Relaxed structures from a DFT study of vtms adsorbed on Al/Cu-terminated θ-CuAl2(101)

They can include metastable forms and reference structures, such as a clean host or a free molecule. Learned potentials proposed many of the starting structures, and made any amorphous part.

A slab (Al48C5Cu24H12Si), relaxed in rev-vdW-DF2 with the first 30 atoms held:
90
Lattice="12.0884 0 0 -3.0221 11.6434 0 0 0 25" pbc="T T F"
Al 3.979 2.763 6
Al 10.023 2.763 6
Al 0.957 6.644 6
Al 7.001 6.644 6
Al -2.065 10.525 6
Al 3.979 10.525 6
Cu 0 1.254 6.348
Cu 6.044 1.254 6.348
Cu 3.022 5.135 6.348
Cu 9.066 5.135 6.348
Cu 0 9.016 6.348
Cu 6.044 9.016 6.348
Al 0.957 3.626 6.696
Al 7.001 3.626 6.696
Al 3.979 7.507 6.696
Al 10.023 7.507 6.696
Al 0.957 11.388 6.696
Al 7.001 11.388 6.696
Al 2.065 1.235 7.896
Al 8.11 1.235 7.896
Al -0.957 5.116 7.896
Al 5.088 5.116 7.896
Al 2.065 8.997 7.896
Al 8.11 8.997 7.896
Cu 3.022 3.607 8.244
Cu 9.066 3.607 8.244
Cu 0 7.488 8.244
Cu 6.044 7.488 8.244
Cu 3.022 11.369 8.244
Cu 9.066 11.369 8.244
Al 5.064 2.075 8.583
Al 11.128 2.09 8.586
Al 2.036 5.959 8.589
Al 8.097 5.966 8.583
Al -0.993 9.836 8.598
Al 5.077 9.849 8.622
Al 6.996 3.567 9.738
Al 0.96 11.324 9.743
Al 7.039 11.351 9.747
Al 0.973 3.568 9.754
Al 3.974 7.438 9.756
Al 10.042 7.454 9.769
Cu 3.002 2.042 10.131
Cu 9.05 2.048 10.125
Cu 6.013 5.916 10.136
Cu 2.979 9.793 10.143
Cu -0.017 5.932 10.15
Cu 9.073 9.792 10.219
Al 0.998 0.418 10.549
Al 6.997 0.509 10.479
Al 10.073 4.345 10.467
Al 3.964 4.376 10.5
Al 6.969 8.261 10.481
Al 0.812 8.32 10.608
Al 5.06 2.018 11.631
Al 11.092 1.963 11.636
Al 8.047 5.742 11.603
Al 2.009 5.887 11.626
Al 5.01 9.793 11.672
Cu 3.115 0.473 12.016
Cu 9.047 0.455 11.994
Cu 0.036 4.271 12.023
Cu 6.029 4.302 12.03
Cu 8.981 8.017 11.988
Cu 3.024 8.189 12.022
Al -1.085 9.814 12.037
Al 1.671 2.497 12.335
Al 7.72 2.555 12.331
Al 4.657 6.387 12.343
Al 1.697 10.316 12.334
Al 7.685 10.344 12.311
Al -1.387 6.289 12.356
C 8.648 9.569 13.936
C -1.934 9.874 13.903
H 8.484 8.46 13.989
H -1.727 10.905 14.245
H -1.365 9.19 14.558
H 5.388 10.07 14.8
H 10.262 0.85 14.88
H 5.935 8.463 15.335
C 6.002 9.543 15.547
Si 7.787 10.141 15.536
H -0.19 0.756 15.58
C 10.87 0.372 15.666
H 5.543 9.717 16.533
H 10.473 0.701 16.64
H 8.716 8.273 16.913
C 8.709 9.371 16.986
H -2.335 9.714 17.025
H 8.23 9.641 17.941

A slab (Al48C5Cu24H12Si), relaxed in rev-vdW-DF2 with the first 30 atoms held:
90
Lattice="12.0884 0 0 -3.0221 11.6434 0 0 0 25" pbc="T T F"
Al 3.979 2.763 6
Al 10.023 2.763 6
Al 0.957 6.644 6
Al 7.001 6.644 6
Al -2.065 10.525 6
Al 3.979 10.525 6
Cu 0 1.254 6.348
Cu 6.044 1.254 6.348
Cu 3.022 5.135 6.348
Cu 9.066 5.135 6.348
Cu 0 9.016 6.348
Cu 6.044 9.016 6.348
Al 0.957 3.626 6.696
Al 7.001 3.626 6.696
Al 3.979 7.507 6.696
Al 10.023 7.507 6.696
Al 0.957 11.388 6.696
Al 7.001 11.388 6.696
Al 2.065 1.235 7.896
Al 8.11 1.235 7.896
Al -0.957 5.116 7.896
Al 5.088 5.116 7.896
Al 2.065 8.997 7.896
Al 8.11 8.997 7.896
Cu 3.022 3.607 8.244
Cu 9.066 3.607 8.244
Cu 0 7.488 8.244
Cu 6.044 7.488 8.244
Cu 3.022 11.369 8.244
Cu 9.066 11.369 8.244
Al 5.063 2.072 8.584
Al 11.116 2.093 8.577
Al 2.039 5.963 8.581
Al 8.109 5.974 8.593
Al -0.988 9.835 8.606
Al 5.075 9.846 8.624
Al 0.981 3.552 9.746
Al 6.985 3.581 9.73
Al 0.967 11.325 9.742
Al 7.017 11.365 9.726
Al 3.98 7.436 9.755
Al 10.066 7.44 9.777
Cu 2.997 2.025 10.135
Cu 9.021 2.061 10.112
Cu -0.002 5.907 10.142
Cu 2.988 9.795 10.15
Cu 6.037 5.941 10.151
Cu 9.052 9.785 10.195
Al 10.062 4.332 10.447
Al 0.977 0.409 10.544
Al 6.95 0.53 10.476
Al 3.975 4.375 10.494
Al 0.843 8.294 10.581
Al 7.037 8.265 10.562
Al 11.064 1.967 11.613
Al 8.079 5.784 11.619
Al 2.017 5.885 11.617
Al 5.018 2.012 11.664
Al 5.044 9.81 11.667
Al -1.084 9.774 11.948
Cu 3.062 0.42 12.027
Cu 8.982 0.486 11.966
Cu 0.068 4.225 12.006
Cu 6.029 4.314 12.024
Cu 9.165 8.039 12.034
Cu 3.036 8.195 12.022
Al 1.67 2.453 12.343
Al 7.694 2.573 12.319
Al 4.656 6.39 12.339
Al 1.67 10.293 12.333
Al 7.774 10.558 12.275
Al -1.384 6.148 12.36
C -2.146 9.388 13.756
C 8.847 10.434 13.97
H -2.805 11.453 14.028
H 9.582 8.382 14.069
H -1.25 9.526 14.395
H 6.088 8.623 14.541
H 8.937 0.047 14.949
H 7.485 7.691 15.128
C 6.835 8.553 15.35
Si 7.811 10.156 15.527
H 10.206 0.912 15.844
C 6.635 11.602 15.778
H 6.29 8.321 16.279
H 6.061 11.48 16.71
H 9.653 9.163 16.905
C 8.964 10.014 17.01
H -2.517 10.925 17.127
H 8.393 9.87 17.94

A slab (Al48C5Cu24H12Si), relaxed in rev-vdW-DF2 with the first 30 atoms held:
90
Lattice="12.0884 0 0 -3.0221 11.6434 0 0 0 25" pbc="T T F"
Al 3.979 2.763 6
Al 10.023 2.763 6
Al 0.957 6.644 6
Al 7.001 6.644 6
Al -2.065 10.525 6
Al 3.979 10.525 6
Cu 0 1.254 6.348
Cu 6.044 1.254 6.348
Cu 3.022 5.135 6.348
Cu 9.066 5.135 6.348
Cu 0 9.016 6.348
Cu 6.044 9.016 6.348
Al 0.957 3.626 6.696
Al 7.001 3.626 6.696
Al 3.979 7.507 6.696
Al 10.023 7.507 6.696
Al 0.957 11.388 6.696
Al 7.001 11.388 6.696
Al 2.065 1.235 7.896
Al 8.11 1.235 7.896
Al -0.957 5.116 7.896
Al 5.088 5.116 7.896
Al 2.065 8.997 7.896
Al 8.11 8.997 7.896
Cu 3.022 3.607 8.244
Cu 9.066 3.607 8.244
Cu 0 7.488 8.244
Cu 6.044 7.488 8.244
Cu 3.022 11.369 8.244
Cu 9.066 11.369 8.244
Al 5.051 2.073 8.598
Al 11.121 2.087 8.622
Al 2.062 5.971 8.586
Al 8.086 5.956 8.583
Al -0.969 9.848 8.583
Al 5.058 9.84 8.589
Al 0.995 3.588 9.747
Al 7.005 3.561 9.743
Al 10.019 7.447 9.738
Al 3.995 7.449 9.754
Al 0.975 11.335 9.77
Al 6.997 11.319 9.756
Cu 9.023 2.031 10.143
Cu -0.016 5.928 10.125
Cu 6.024 5.923 10.131
Cu 9.035 9.797 10.136
Cu 3.029 2.029 10.22
Cu 3.005 9.813 10.15
Al 0.925 0.498 10.48
Al 4.02 4.299 10.549
Al 10.019 4.39 10.479
Al 1.007 8.225 10.467
Al 6.987 8.257 10.5
Al 6.856 0.558 10.608
Al 2.026 5.843 11.636
Al 8.082 5.899 11.631
Al -1.018 9.623 11.602
Al 5.03 9.768 11.626
Al 11.054 2.03 11.672
Cu 2.936 0.254 11.989
Cu 9.068 0.427 12.022
Al 4.959 2.052 12.037
Cu -0.018 4.335 11.995
Cu 6.137 4.354 12.016
Cu 3.059 8.151 12.023
Cu 9.052 8.182 12.03
Al 1.639 2.578 12.312
Al 7.741 2.554 12.334
Al -1.346 6.436 12.331
Al 4.693 6.378 12.336
Al 7.678 10.268 12.343
Al 1.635 10.169 12.356
C 2.603 1.8 13.935
C 4.109 2.109 13.903
H 2.442 0.69 13.987
H 4.313 3.14 14.247
H 4.68 1.426 14.558
H 11.431 2.272 14.797
H 1.174 4.714 14.883
H -0.1 0.672 15.342
C -0.04 1.753 15.548
Si 1.74 2.364 15.537
H 2.813 4.631 15.577
C 1.787 4.24 15.667
H 11.586 1.929 16.532
H 1.392 4.565 16.642
H 2.684 0.502 16.911
C 2.668 1.601 16.985
H 3.71 1.951 17.024
H 2.188 1.865 17.94

A slab (Al48C5Cu24H12Si), relaxed in rev-vdW-DF2 with the first 30 atoms held:
90
Lattice="12.0884 0 0 -3.0221 11.6434 0 0 0 25" pbc="T T F"
Al 3.979 2.763 6
Al 10.023 2.763 6
Al 0.957 6.644 6
Al 7.001 6.644 6
Al -2.065 10.525 6
Al 3.979 10.525 6
Cu 0 1.254 6.348
Cu 6.044 1.254 6.348
Cu 3.022 5.135 6.348
Cu 9.066 5.135 6.348
Cu 0 9.016 6.348
Cu 6.044 9.016 6.348
Al 0.957 3.626 6.696
Al 7.001 3.626 6.696
Al 3.979 7.507 6.696
Al 10.023 7.507 6.696
Al 0.957 11.388 6.696
Al 7.001 11.388 6.696
Al 2.065 1.235 7.896
Al 8.11 1.235 7.896
Al -0.957 5.116 7.896
Al 5.088 5.116 7.896
Al 2.065 8.997 7.896
Al 8.11 8.997 7.896
Cu 3.022 3.607 8.244
Cu 9.066 3.607 8.244
Cu 0 7.488 8.244
Cu 6.044 7.488 8.244
Cu 3.022 11.369 8.244
Cu 9.066 11.369 8.244
Al 5.062 2.073 8.583
Al 11.116 2.093 8.577
Al 2.039 5.963 8.583
Al 8.102 5.971 8.589
Al -0.993 9.833 8.602
Al 5.079 9.847 8.625
Al 0.978 3.554 9.745
Al 6.983 3.583 9.729
Al 0.957 11.329 9.726
Al 7.018 11.366 9.726
Al 3.979 7.439 9.753
Al 10.059 7.44 9.764
Cu 2.995 2.028 10.134
Cu 9.02 2.062 10.11
Cu -0.003 5.913 10.14
Cu 6.028 5.938 10.148
Cu 2.986 9.795 10.14
Cu 9.07 9.782 10.221
Al 10.06 4.333 10.443
Al 6.952 0.533 10.473
Al 3.968 4.378 10.495
Al 0.988 0.396 10.56
Al 0.797 8.317 10.615
Al 7.019 8.27 10.554
Al 11.065 1.97 11.609
Al 8.064 5.768 11.617
Al 2.014 5.892 11.613
Al 5.019 2.012 11.666
Al 5.041 9.82 11.681
Cu 3.065 0.436 12.028
Cu 8.978 0.493 11.966
Cu 0.06 4.233 12.005
Cu 6.019 4.312 12.024
Cu 9.124 8.021 12.006
Cu 3.03 8.203 12.014
Al -1.082 9.801 12.119
Al 1.67 2.467 12.343
Al 7.696 2.58 12.323
Al -1.394 6.164 12.339
Al 4.654 6.398 12.337
Al 1.709 10.347 12.292
Al 7.791 10.59 12.269
H 9.499 8.387 13.938
C -2.149 9.421 13.865
C 8.787 10.431 13.998
H -2.935 11.449 14.226
H 1.002 8.298 14.413
H 8.072 10.159 14.796
H 0.318 11.423 15.049
H -0.095 7.068 15.079
C 0.316 8.077 15.247
Si -1.058 9.351 15.43
C -0.353 11.046 15.836
H 1.87 0.147 15.978
H 0.921 8.037 16.168
H 9.465 7.822 16.646
H 0.222 10.993 16.774
C -2.166 8.803 16.854
H 9.11 9.521 17.041
H -1.585 8.708 17.784

A slab (Al48C5Cu24H12Si), relaxed in rev-vdW-DF2 with the first 30 atoms held:
90
Lattice="12.0884 0 0 -3.0221 11.6434 0 0 0 25" pbc="T T F"
Al 3.979 2.763 6
Al 10.023 2.763 6
Al 0.957 6.644 6
Al 7.001 6.644 6
Al -2.065 10.525 6
Al 3.979 10.525 6
Cu 0 1.254 6.348
Cu 6.044 1.254 6.348
Cu 3.022 5.135 6.348
Cu 9.066 5.135 6.348
Cu 0 9.016 6.348
Cu 6.044 9.016 6.348
Al 0.957 3.626 6.696
Al 7.001 3.626 6.696
Al 3.979 7.507 6.696
Al 10.023 7.507 6.696
Al 0.957 11.388 6.696
Al 7.001 11.388 6.696
Al 2.065 1.235 7.896
Al 8.11 1.235 7.896
Al -0.957 5.116 7.896
Al 5.088 5.116 7.896
Al 2.065 8.997 7.896
Al 8.11 8.997 7.896
Cu 3.022 3.607 8.244
Cu 9.066 3.607 8.244
Cu 0 7.488 8.244
Cu 6.044 7.488 8.244
Cu 3.022 11.369 8.244
Cu 9.066 11.369 8.244
Al 5.061 2.073 8.59
Al 11.129 2.086 8.598
Al 2.066 5.957 8.583
Al 8.089 5.96 8.572
Al -1.001 9.833 8.589
Al 5.086 9.847 8.616
Al 6.997 3.574 9.744
Al 10.034 7.439 9.746
Al 7.016 11.367 9.733
Al 0.988 3.552 9.773
Al 3.991 7.442 9.763
Al 0.962 11.317 9.755
Cu 3.003 2.028 10.148
Cu 9.04 2.062 10.119
Cu 0.018 5.897 10.112
Cu 6.03 5.93 10.148
Cu 3.01 9.803 10.145
Cu 9.026 9.787 10.21
Al 0.949 0.467 10.524
Al 6.974 0.526 10.483
Al 10.082 4.346 10.498
Al 3.979 4.369 10.509
Al 1.002 8.223 10.492
Al 7.011 8.261 10.515
Al 8.086 5.8 11.581
Al -0.956 9.725 11.568
Al 5.041 9.786 11.646
Al 5.024 2.003 11.669
Al 11.058 1.968 11.675
Al 2.022 5.87 11.662
Cu 3.047 0.401 12.034
Cu 9.012 0.477 11.979
Cu 0.048 4.269 12.039
Cu 6.055 4.314 12.035
Cu 3.053 8.187 12.036
Cu 9.103 8.078 12.071
Al 7.698 2.546 12.343
Al -1.219 6.4 12.289
Al 4.677 6.391 12.345
Al 1.675 10.267 12.349
Al 7.706 10.446 12.313
Al 1.654 2.464 12.359
C 8.424 8.227 14
H 7.448 7.724 14.074
C 8.367 9.721 14.096
H 9.389 10.141 14.207
H 9.166 7.732 14.639
H 5.039 10.455 14.675
H 10.077 1.094 14.805
H 5.42 8.824 15.28
C 5.556 9.9 15.474
H 11.64 0.904 15.64
Si 7.37 10.379 15.586
C 10.579 0.605 15.655
H 5.045 10.132 16.422
H 10.131 1.002 16.58
H 8.015 8.516 17.127
C 8.121 9.611 17.133
H 9.194 9.845 17.212
H 7.626 9.992 18.04
